Computed values

[DFT (PBE)] TaMo₂ (Fmmm), +1.5% (001) biaxial strain: distance from Mo to its farthest first-shell neighbor = 3.253 Å, ε_zz (z normal to the (001) plane) = -1.399 %
[DFT (PBE)] HfW₃Mo₂N₆ (C2/m), -2.4% (001) biaxial strain: distance from Mo to its farthest first-shell neighbor = 2.253 Å, ε_zz (z normal to the (001) plane) = 1.313 %
[DFT (r2SCAN)] NbW₂Mo₃ (Cmm2), -3% (010) biaxial strain: distance from Mo to its farthest first-shell neighbor = 3.210 Å, ε_zz (z normal to the (010) plane) = 2.644 %
[DFT (PBEsol)] MoWO₆ (Amm2), -0.8% (001) biaxial strain: distance from Mo to its farthest first-shell neighbor = 1.875 Å, ε_zz (z normal to the (001) plane) = 0.822 %